Compound, Space group, System, Functional, Remark, Result
Ba3Cu2O5, Cm, -, r2SCAN, -, maximum local magnetic moment 0.58 Bohr magnetons; magnetic polarization J 0.00 T; energy of the lowest non-ferromagnetic order relative to the ferromagnetic state -3 meV per magnetic atom
hexagonal CaNaP, "P-62m, No. 189", -, LAK, -, cell volume per atom 24.4 Å³ per atom
monoclinic NbNiYO5, "Pc, No. 7", -, "PET-OMat, harmonic, on a structure that the potential relaxed and DFT didn't", -, "minimum optical mode frequency at Γ from a machine-learning force field (MLFF, imaginary modes negative) -25 1/cm; highest Γ-point phonon frequency without LO-TO splitting (machine-learning potential) 816 1/cm; lowest vibrational wavenumber among modes that double the unit cell (machine-learned force field, negative when imaginary) -27 1/cm; frequency of the most unstable phonon mode with a machine-learned interatomic potential (negative, or 0 if all modes are stable) -27 1/cm; maximum phonon frequency (machine-learning potential) 816 1/cm"
rhombohedral W2ScN5, "R32, No. 155", -, r2SCAN, -, theoretical E_g^dir 1.05 eV
cubic ordered Ba1.5Sr0.5AlOsO6, "Pn-3m, No. 224", -, HSE06, -, theoretical VBM–CBM gap 1.84 eV
Cs2Se2O7, P21, (101) surface, r2SCAN, perhaps lowered by a distortion, γ_surf 0.15 J m-2
orthorhombic Pt2Ta, "Cmcm, No. 63", -, r2SCAN, -, mass density 19.94 g/cc; E_coh 7.12 eV atom⁻¹; total DOS at the Fermi energy 0.426 per eV per atom
monoclinic KCs5AsI3, "P2_1, No. 4", -, r2SCAN, -, ΔH_f -1.20 eV atom⁻¹